First-principles data

crystal, space group, case, functional, remark, substitution energy [eV]
CdSn3O4, P21/m, "N substituting for O (site 1 of 4), 1 in 16", r²SCAN, doubtful: it includes the strain energy of another functional's geometry, 4.02
D019 Ti3In, P63/mmc, "V substituting for Ti, 1 in 18", PET-OMat-S (machine-learned potential), -, 0.49
Ag1 Bi2 Pd9, P4/mmm, "Pd-site Au (Au_Pd) (site 2 of 4), substituted fraction x = 1/18", HSE, doubtful: it includes the strain energy of another functional's geometry, 0.35
FeAl3Si2, Pbcn, "Ni substituting for Fe, 1 in 4", SevenNet-0 (machine-learned potential), -, 0.74